DFT results

1. monoclinic GaAl₃N₂As₂ [#8]: HSEsol cell volume per atom 15.4 Å^3/atom